{"compound": "dissociative (e,2e) reaction of gas-phase ZrOI leading to neutral ZrO and the I⁺ ion", "method": "ωB97M-V//ωB97X-D3(BJ)", "remark": "not checked against measurements; includes a large, rough spin-orbit shift; a ground state's spin is unsure; spin-contaminated", "thermochemical threshold E_th(0 K) [eV]": 13.63}